DFT (r2SCAN) predicts that a Pb dopant on a Sc site (Pb_Sc) (site 1 of 3) in ScInN2 in P3m1 (1 in 9) (remark: doubtful: the moment doesn't fit the electron count, so bands are partly filled on this k-mesh) has a net spin moment of the cell of 0.875 μB and a largest spin moment on one atom of 0.127 μB.

DFT (LDA) gives Cu2I4BrCl in Pm a formation energy of -0.70 eV/atom.

PET-OMat-S+D3(BJ) (machine-learned potential) gives Sb3As5Se12 in Pm a shear modulus (Hill average) of 10.31 GPa, a Young's modulus (Hill average) of 27.47 GPa, a highest zone-centre vibration of the computed cell of 251.4 cm⁻¹, an energy of mixing from Sb2Se3 and As2Se3 in the Pnma structure of 12.01 meV/atom and a Poisson's ratio (Hill average) of 0.333.

DFT-PBEsol predicts that a (11-20)-oriented BaAuSn surface in P-6m2 (7.3 Å film) has a surface energy of 0.75 J/m2.

PBEsol+DMFT gives Zr2Ti2CrN5 in I4/mmm a calculated band gap of 0.00 eV.

BEEF-vdW predicts that a (001)-oriented Y6AuAg5 surface in P2/m (15.2 Å film) has a work function of 3.51 eV.

DFT (r2SCAN) gives YbHBr in P4/nmm a volume of 19.7 Å³/atom.

DFT-PBEsol gives In substituting for Ni (site 2 of 2) in La4Ni3O8 in I4/mmm (1 in 6) (remark: doubtful) a substitution energy of 0.47 eV.

DFT-PBEsol predicts that cubic zinc peroxide has a volume of 9.6 Å³/atom.

hybrid DFT (HSE06) predicts that Hf5Te4 in I4/m (remark: doubtful: it includes the strain energy of another functional's geometry) has a formation energy of -0.74 eV/atom.

DFT (LDA) gives In3Ga5P2As6 in P1 a calculated gap between filled and empty levels of 0.073 eV.

r2SCAN+rVV10 gives S substituting for Se (site 1 of 4) in ZrSn3Se8 in P-1 (1 in 16) a substitution energy of -0.28 eV.

DFT (r2SCAN) gives a neutral vacant Sr site (Va_Sr) in Sr2Pd4AuGa3 in P-4m2 (30-atom cell) a density of states within about 0.4 eV of the Fermi level of 0.394 states/eV per atom.

DFT (r2SCAN) predicts that BaCuBiSe3 in P21/m has a formation energy of -1.03 eV/atom.

DFT (r2SCAN) gives Ti2Mo2C3 in P-1 a volume of 11.5 Å³/atom.

hybrid DFT (HSE06) predicts that a neutral Pd-on-Mg antisite defect (Pd_Mg) in MgZrPd in P31m (27-atom cell) has a density of states within about 0.4 eV of the Fermi level of 0.641 states/eV per atom.

MACE-MPA-0 (machine-learned potential) gives Sc6SnPbS in P3m1 a bulk modulus of 66 GPa.

r2SCANh predicts that BiSb11Te12 in C2/m (far pair) (remark: doubtful: it includes the strain energy of another functional's geometry) has an interaction energy of the pair (negative for attraction) of -0.002 eV.

DFT (r2SCAN) gives a neutral vacant Ag site (Va_Ag) (site 4 of 4) in Ag4CuIn in P3m1 (24-atom cell) a mean outward shift of the defect site's first shell of neighbours of -0.072 Å and a largest shift of a host atom of 0.263 Å.

DFT (r2SCAN) predicts that Sr2IrGa2 in C2/m has a bulk modulus of 47 GPa.

DFT (r2SCAN) predicts that a neutral Te interstitial in La3Bi2Te in Immm (30-atom cell, from the pure elements) has a formation energy of 1.45 eV.

LAK gives La6In2CN in Fm-3m a volume of 29.5 Å³/atom.

TM gives a (100)-oriented PdCrO4 surface in Cmmm (9.4 Å film) (remark: doubtful: it includes the strain energy of another functional's geometry) a surface energy of 1.19 J/m2.

B3LYP predicts that a Re dopant on a Ge site (Re_Ge) in Ge2N2O in Cmc2_1 (8.33% Re) has a calculated widest gap near the Fermi level of 2.151 eV, a calculated gap between filled and empty levels of 2.069 eV, a net spin moment of the cell of 1 μB and a largest spin moment on one atom of 0.445 μB.